{"formula": "MgAu", "case": "(110)-oriented film, ~9 Å thick, outermost Mg replaced by Cd", "xc": "DFT-PBE", "electronic density of states near the Fermi level (within about 0.2 eV) [states/eV per atom]": 0.333}
{"formula": "CsCl-type SiCo (110) surface", "sg": "Pm-3m", "case": "9.8 Å slab", "xc": "DFT-PBEsol", "electronic density of states near the Fermi level (within about 0.2 eV) [states/eV per atom]": 0.638, "near-E_F spin polarization [%]": -5.38, "highest spin magnetic moment among all atomic sites [μ_B]": 0.573}
{"formula": "HfZrN (100) surface", "sg": "Pmn2_1", "case": "6.6 Å slab", "xc": "DFT-PBE", "electronic density of states near the Fermi level (within about 0.2 eV) [states/eV per atom]": 0.908}
{"formula": "PdSbTe (001) surface", "sg": "P2_13", "case": "13.3 Å slab", "xc": "DFT-PBE", "electronic density of states near the Fermi level (within about 0.2 eV) [states/eV per atom]": 0.448}
{"formula": "CsCl-type MgRh (110) surface", "case": "6.5 Å slab", "xc": "DFT-PBE", "electronic density of states near the Fermi level (within about 0.2 eV) [states/eV per atom]": 0.995}
{"formula": "LiAl3", "case": "(111) film, about 12 Å thick, with In for the outermost Al", "xc": "r2SCAN+D4", "electronic density of states near the Fermi level (within about 0.2 eV) [states/eV per atom]": 0.380}
{"formula": "ZrPtGe2 (100) surface", "sg": "Pmn2_1", "case": "6.1 Å slab", "xc": "DFT-PBEsol", "electronic density of states near the Fermi level (within about 0.2 eV) [states/eV per atom]": 0.473}
{"formula": "gold (311) surface", "sg": "Fm-3m", "case": "11.1 Å slab", "xc": "r2SCAN+D4", "electronic density of states near the Fermi level (within about 0.2 eV) [states/eV per atom]": 0.297}